Simulation summary

Compound & Symmetry & Method & Remark & Result & experiment \\
\hline
chalcopyrite AgAlTe$_{2}$(101) on hexagonal Sr$_{3}$GaN$_{3}$(10$\bar{1}$1) & - & r2SCAN+rVV10 with HSE06 band edges & - & VBO (AgAlTe$_{2}$ relative to Sr$_{3}$GaN$_{3}$) -0.0299 eV; CBO (AgAlTe$_{2}$ relative to Sr$_{3}$GaN$_{3}$) 0.511 eV & - \\
Nb2C & Pnma & DFT-r2SCAN & - & heat of formation -0.59 eV per atom & Nb2C (α, orthorhombic): formation enthalpy -191.5 kJ/mol, or -0.6616 eV/atom \\
rhombohedral MgCO$_{3}$(10$\bar{1}$4) on rhombohedral FeBO$_{3}$(10$\bar{1}$4) & - & r2SCAN+rVV10 with HSE06 band edges & - & VBO (MgCO$_{3}$ relative to FeBO$_{3}$) -0.692 eV; CBO (MgCO$_{3}$ relative to FeBO$_{3}$) 2.73 eV & - \\
Al0.6875Ga0.3125N/Al0.3125Ga0.6875N on Al0.3125Ga0.6875N(10−10) & - & HSE06 + SOC & this method failed a lab check: barrier for holes & VBO (Al$_{0.6875}$Ga$_{0.3125}$N relative to Al$_{0.3125}$Ga$_{0.6875}$N) -0.197 eV & - \\
tetragonal Cu$_{2}$ZnGeSe$_{4}$(001) with a fcc Pt(100) overlayer & - & r2SCAN+rVV10 with HSE06 band edges & this method failed a lab check: a barrier's change between two metals on one substrate & Schottky barrier to the conduction band 0.0855 eV; Schottky barrier to the valence band 0.710 eV & - \\
tetragonal SrMoO$_{4}$(001) on tetragonal LaCuOS(102), lattice match 2 & - & r2SCAN+rVV10 with HSE06 band edges & - & VBO (SrMoO$_{4}$ relative to LaCuOS) -3.33 eV; CBO (SrMoO$_{4}$ relative to LaCuOS) -1.00 eV & - \\
cubic Ir$_{3}$Ge$_{7}$(110) on a trigonal Te(10$\bar{1}$0) substrate & - & r2SCAN+rVV10 & this method failed a lab check: work of separation & work of separation 1.27 J m-2 & - \\
CaHfSi$_{2}$O$_{7}$ & C2, #5 & DFT-r2SCAN & - & D$_{calc}$ 4.74 g/cm3; E$_{hull}$ (compound itself excluded from the hull) 1 meV atom⁻¹; E$_{coh}$ 6.80 eV per atom & - \\
rock-salt NaI(110) on hexagonal CdS(10$\bar{1}$0) & - & r2SCAN+rVV10 with HSE06 band edges & - & VBO (NaI relative to CdS) -0.0566 eV; CBO (NaI relative to CdS) 2.22 eV & - \\
I-42d ZnSiAs2(110) on P-3m1 SnSe2(0001) & - & r2SCAN+rVV10 with HSE06 band edges & - & VBO (ZnSiAs$_{2}$ relative to SnSe$_{2}$) 0.939 eV; CBO (ZnSiAs$_{2}$ relative to SnSe$_{2}$) 1.36 eV & - \\
cubic SnTe(100) on TiO$_{2}$(100) [P4$_{2}$/mnm] & - & r2SCAN+rVV10 with HSE06 band edges & - & VBO (SnTe relative to TiO$_{2}$) 3.42 eV; CBO (SnTe relative to TiO$_{2}$) 0.297 eV & - \\
hexagonal Mo$_{2}$GaC(0001) on a cubic SrTl(100) substrate, lattice match 2 & - & r2SCAN+rVV10 & - & work of separation 2.94 J m-2; shortest interfacial contact distance 2.70 angstrom; ΔΦ (Mo$_{2}$GaC relative to SrTl) 0.696 eV & - \\